[GGA-PBEsol] Rh (rhodium) (No. 225), kink in the {100}-microfaceted close-packed step (A step) on the (111) surface, from the unreconstructed (659) vicinal surface, kink spacing 9.3 Å, terrace width 8.8 Å: reduction in kink energy due to relaxation = 57 meV, number of extra broken bonds per kink relative to the straight step (3.20 Å cutoff) = 1